Calculated properties

In at the Pd position (In_Pd) in PdCuZn2 intermetallic in #123 (1 in 8) was studied in BEEF-vdW (remark: doubtful), where its energy of substitution equals 1.72 eV.
Within WC, Au2SnBi2 intermetallic in #11 is found to have a mean density of states in a window of roughly ±0.2 eV centred on EF of 0.391 states/eV per atom.